DFT results

At the r2SCAN level, AsMgPSi(010) (Cc) (P termination above Si, from the bulk band edges) shows an electron affinity of 3.97 eV.
According to HSE06, CaMnSn(101) (P4/nmm) (Sn termination above Mn, from the bulk band edges) has an electron affinity of 4.13 eV.
At the r2SCAN level, Cu$_{4}$Gd$_{4}$Rb$_{2}$S$_{9}$(001) (C2/m) (RbCuS termination above S, from the bulk band edges) shows an electron affinity of 2.80 eV.
At the r2SCAN level, GeO$_{6}$Te$_{2}$(011) (P2$_{1}$/c) (O termination above Te and O, from the bulk band edges) shows an electron affinity of 2.53 eV.
At the r2SCAN+rVV10 level, FH$_{4}$NO$_{4}$SSn(001) (P2$_{1}$/c) (HO (out of HO$_{2}$) termination above O, NS (out of NHS), H (out of NHS), O, 2 H, F, O (out of HO$_{2}$), Sn, Sn, HO$_{2}$, F, O, 2 H, O, NHS, NHS, O, 2 H, O, F, HO$_{2}$ and Sn, from the bulk band edges) shows an electron affinity of 2.85 eV.
At the HSE06 level, C$_{4}$CaO$_{12}$Zn$_{3}$(11$\bar{2}$3) (R32) (O termination above 2 O, O and Ca, from the bulk band edges) shows an electron affinity of 1.68 eV.
According to r2SCAN, La$_{2}$N$_{2}$Se(001) (C2/c) (a half layer of Se termination above La, from the bulk band edges) has an electron affinity of 1.60 eV.
According to HSE06, olivine S$_{4}$Tm$_{2}$Zn(001) (Zn termination above a half layer of S, S and 4 Tm, from the bulk band edges) (remark: 4f levels left out) has an electron affinity of 3.30 eV.
At the r2SCAN level, tetragonal lanthanum oxyfluoride(101) (OF termination above La, from the bulk band edges) shows an electron affinity of 0.92 eV.
At the HSE06 level, CuSScSrTe$_{2}$(001) (Cmcm) (a half layer of SrCuS termination above Te, from the bulk band edges) shows an electron affinity of 3.34 eV.
At the HSE06 level, copper diselenite(100) (C2/c) (Se termination above 2 O, from the bulk band edges) shows an electron affinity of 3.23 eV.
According to r2SCAN+U, AgF$_{3}$Ni(130) (Cmcm) (Ag termination above F, from the bulk band edges) has an electron affinity of 3.89 eV.